Computed values

crystal  space group  case  method  atomic volume [Å³ per atom]
CoPS  Pmn21  -1% [100] uniaxial strain  LDA  12.8